Computed values

A surface Ti atom (bonded to 5 N, and to O of the adsorbate; 0.1 Å below the adsorbate-free surface's top heavy atom; one of 2 alike) beside intact adsorbed acetylacetone (enol) on bare TiN (100) substrate (coverage = 0.86/nm2) was studied in r2SCAN+rVV10, where its shortest Ti-N bond distance equals 2.08 Å, its largest bond length d(Ti–N) equals 2.13 Å and its surface–adsorbate Ti–O bond length equals 2.16 Å.